Calculated properties

CaO(100)/SrMg2Bi2(0001) interface
functional: r2SCAN+rVV10 with HSE06 band edges
valence band offset (film relative to the substrate): -3.43 eV
conduction band offset (film relative to the substrate): 1.32 eV

Fm-3m SrTe(100) on P-4m2 Ga2AsP(100) [zincblende (110)]
functional: r2SCAN+rVV10 with HSE06 band edges
valence band offset (film relative to the substrate): -0.192 eV
conduction band offset (film relative to the substrate): 0.246 eV

ZnSe(100) grown on Zn3P2(001)
functional: r2SCAN+rVV10
W_sep: 1.62 J/m^2
minimum interfacial distance: 2.28 Å
interfacial dipole: 1.86 eV

HfSiO4(110) grown on monoclinic Ga2O3(100)
functional: r2SCAN+rVV10
W_sep: 0.669 J/m^2
minimum interfacial distance: 2.01 Å
interfacial dipole: -0.140 eV

Im-3m Nb(100) on P4/nmm NdOBr(001)
functional: r2SCAN+rVV10
minimum interfacial distance: 2.75 Å
interfacial dipole: 0.519 eV

interface of Ge with Si0.5Ge0.375Sn0.125 on Si0.3125Ge0.6875(001)
functional: HSE06 + spin-orbit coupling
conduction band offset (second layer relative to the first layer): -0.171 eV
valence band offset (first layer relative to the second layer): 0.251 eV
calculated Eg(first layer): 0.699 eV
calculated Eg(second layer): 0.779 eV

interface of In0.3125Al0.3125Ga0.375As with In0.625Al0.375As0.5625P0.4375 on In0.625Al0.375As(001)
functional: HSE06 + spin-orbit coupling
conduction band offset (second layer relative to the first layer): 0.158 eV
valence band offset (first layer relative to the second layer): 0.263 eV
calculated Eg(first layer): 1.01 eV
calculated Eg(second layer): 1.43 eV

monolayer MoS2 on NiSi2(111)
functional: r2SCAN+rVV10
unrelaxed work of separation W_sep: 0.373 J/m^2
interface distance d: 3.05 Å
contact work function: 4.67 eV
ΔE_vac on adding the sheet: 0.0931 eV

tetragonal HfO2(001) grown on SiO2(110) (I-42d)
functional: r2SCAN+rVV10
minimum interfacial distance: 1.65 Å

NbP(103) grown on ScBO3(10-14)
functional: r2SCAN+rVV10
minimum interfacial distance: 2.20 Å
interfacial dipole: 0.520 eV

Zn0.1875Cd0.125Mg0.6875S/Zn0.1875Mg0.8125S0.5625Se0.4375 on MgS0.875Se0.125(001)
functional: HSE06 + spin-orbit coupling
conduction band offset (second layer relative to the first layer): 0.131 eV
valence band offset (first layer relative to the second layer): -0.279 eV
calculated Eg(first layer): 3.76 eV
calculated Eg(second layer): 3.62 eV

Pnma CaTiO3(100) on Pm-3m SrTiO3(110), fit 3
functional: r2SCAN+rVV10
W_sep: 2.75 J/m^2
minimum interfacial distance: 1.95 Å
interfacial dipole: -0.0195 eV

Fm-3m Na2O(111) on Fd-3m Ge(111)
functional: r2SCAN+rVV10 with HSE06 band edges
valence band offset (film relative to the substrate): -2.00 eV
conduction band offset (film relative to the substrate): 0.917 eV

V2Se9(110) grown on Sb2S3(100)
functional: r2SCAN+rVV10
W_sep: 0.217 J/m^2
minimum interfacial distance: 2.45 Å
interfacial dipole: 0.416 eV

La2Au2Ge3 (space group Cmcm, #63)
functional: r2SCAN meta-GGA
mean atomic volume: 22 Å^3/atom

interface of Ge0.90625Si0.09375 with Ge0.59375Si0.40625 on Ge(001)
functional: HSE06 + spin-orbit coupling
conduction band offset (second layer relative to the first layer): -0.245 eV
valence band offset (first layer relative to the second layer): 0.178 eV
calculated Eg(first layer): 0.776 eV
calculated Eg(second layer): 0.710 eV